(100)-oriented monoclinic PtTe₅ surface (space group P2/m), 5.1 Å thick by HSE06 hybrid DFT (remark: doubtful: it includes the strain energy of another functional's geometry) => surface energy 0.32 J m-2
4H-carborundum (space group P6₃mc), neutral cobalt interstitial defect, supercell size: 72 atoms, reference: pure elements by DFT (PBEsol) => ΔE_f 4.48 eV
trigonal BaH₃N₃Sr₅ (space group P31m) by LDA (VWN) (remark: doubtful: it includes the strain energy of another functional's geometry) => mixing energy relative to Ba₂NH and Sr₂NH in the P-3m1 structure 2.065 meV atom⁻¹
tetragonal AcN₄PZn₂ (space group I-42m), carbon at the nitrogen position, 1 out of 16 by r2SCAN meta-GGA => net spin magnetization integrated over the cell 1 Bohr magnetons, maximum spin magnetic moment on a single atom 0.410 Bohr magnetons
rhombohedral Ag₅Pt₃ (space group R-3m), neutral hydrogen interstitial defect, supercell of 32 atoms, under platinum-rich conditions by DFT-LDA (remark: doubtful: it includes the strain energy of another functional's geometry) => ΔE_f -0.48 eV
Cu2Sb-type manganese aluminum germanide (space group P4/nmm), tin at the germanium position, Sn doping level: 12.5% by DFT (PBEsol) => near-Fermi-level density of states (DOS, window half-width ≈ 0.4 eV) 0.543 states/eV per atom, DOS spin polarization near E_F -37.85 %, net spin magnetization integrated over the cell 14.01 Bohr magnetons, maximum spin magnetic moment on a single atom 1.866 Bohr magnetons
(110)-oriented orthorhombic Ca₂CdSb₂ surface (space group Pnma), 7.7 Å thick by HSE03 (remark: doubtful: it includes the strain energy of another functional's geometry) => surface energy 0.77 J m-2
(0001)-oriented trigonal Au₆Bi₂Ge surface (space group P-3m1), 11.6 Å thick by DFT-LDA => vacuum work function 5.30 eV
trigonal HfK₃Nb₂O₉ (space group P-3m1), neutral niobium self-interstitial, periodic cell with 30 atoms by r2SCAN meta-GGA => near-Fermi-level density of states (DOS, window half-width ≈ 0.4 eV) 0.221 states/eV per atom
trigonal PdSnY (space group P31m), neutral vacant tin site, supercell size: 27 atoms, reference: pure elements by HSE06 hybrid DFT (remark: doubtful: it includes the strain energy of another functional's geometry) => ΔE_f 2.62 eV
(100)-oriented tetragonal AgHfNb surface (space group P4/nmm), 8.5 Å thick by r²SCAN+SOC (remark: doubtful: it includes the strain energy of another functional's geometry) => surface energy 2.04 J m-2
orthorhombic AlAuCaSr (space group Amm2), neutral antisite aluminum on the strontium sublattice, periodic cell with 24 atoms by HISS => near-Fermi-level density of states (DOS, window half-width ≈ 0.4 eV) 0.509 states/eV per atom